We ran DFT (PBE) on AsNbO₄ in #33 (remark: doubtful) and found that its mh* (harmonic average over directions) is 2.656 m0.

We ran RPBE on Sc₂ZnSiO₆ in #187 and found that its mh* (harmonic average over directions) is 1.045 m0.

When GeC₃O₈ in #5 ((001)-plane biaxial strain: +4.5%, cell clamped out of plane) is calculated with DFT (PBEsol), the mh* (harmonic average over directions) is 2.117 m0, the strain energy Es is 19.52 meV/atom and the direction-averaged in-plane stress σip (positive for tension) is 7.606 GPa.

When SnSi₂O₆ in #21 is calculated with optB88-vdW (remark: doubtful), the mh* (harmonic average over directions) is 1.794 m0.